Calculations on a Cu interstitial defect in corundum (Al2O3) (total spin moment of 1 μB in the 0 charge state and 0 μB in the -1 charge state, with a metastable structure in the -1 charge state) with DFT (r2SCAN) (remark: one charge is never the lowest (negative U); this method missed its lab check) yield a transition level above valence band (0/-1) of 6.45 eV and a transition level below conduction band (0/-1) of 0.70 eV.

Calculations on a Pt interstitial defect in ferroelectric LiNbO3 with hybrid DFT (HSE06) (remark: a lower state may be missing; spin-orbit coupling matters here, and is left out; less sure for a partly filled d or f shell; a charge may not be stable; an unsure finite-size correction; the carriers may be the host's own; the host's gap is unsure; the guest may have taken a host atom's site; this method missed its lab check) yield a transition level above valence band (+6/+5) of 0.27 eV and a transition level below conduction band (+6/+5) of 4.86 eV.

With hybrid DFT (HSE06), we obtain for substitutional Pd on the Hf site in HfZrO4 in P-1 (chemically ordered alloy) (remark: less sure for a partly filled d or f shell; a charge may not be stable; the host's gap may be too narrow) a transition level above valence band (0/-1) of 2.29 eV, a transition level below conduction band (0/-1) of 3.16 eV, a transition level above valence band (-1/-2) of 2.40 eV and a transition level below conduction band (-1/-2) of 3.05 eV.